Simulation summary

- Ga1 P1, Cd_Ga–Mg_Ga pair, Q = -1, S = 1/2, point group ~Cs: DD-PBE0 on HSE06 geometries total net spin on cadmium atoms 0.04 electrons, total net spin on gallium atoms 0.06 electrons, total net spin on magnesium atoms 0.03 electrons, total net spin on phosphorus atoms 0.88 electrons